compound  space group  system  theory  result
SnGe2Si  I-42d  -  hybrid DFT (HSE06)  formation enthalpy 0.04 eV per atom
PdSeSi  #29  -  hybrid DFT (HSE06)  computed electronic band gap 0.44 eV
Li3MgNb3O24W4Zr  #25  -  r2SCAN, of the electrons alone, at long wavelengths  optical birefringence 0.213; index of refraction (n) 2.206
O6PbTa2  #123  -  DFT (r2SCAN)  formation enthalpy -2.73 eV per atom
Ge5S18  P2  (111) surface  r2SCAN+rVV10  surface energy σ 0.33 J m-2
AsHf2Te2  #166  -  Eliashberg theory (on r2SCAN's linear response, with PBEsol's spin-orbit correction)  Sommerfeld coefficient γ (r2SCAN, SOC-corrected where applicable) 4.79 mJ/(mol K²); r2SCAN superconducting critical temperature from the anisotropic Eliashberg equations with any spin–orbit coupling (SOC) correction applied 0.2 K; λep 0.39; isotropic Migdal–Eliashberg critical temperature 0.2 K; clean-limit London penetration depth (r2SCAN, with any spin-orbit correction) 66 nm; coherence length ξ of the defect-free superconductor from r2SCAN, with any correction for spin-orbit interaction 3406 nm
Bi2Mo3  #139  -  DFT (r2SCAN)  density ρ 10.59 g/cm^3; decomposition energy (negative if stable) 240 meV/atom; cohesive energy per atom 4.05 eV per atom; DOS(EF) 0.53 per eV per atom
Cl2FGaO3S  #2  -  r2SCAN0  formation enthalpy -1.56 eV per atom